Computed values

VW3C4 (space group P6_3/mmc) / PBEsol / bulk modulus: 381 GPa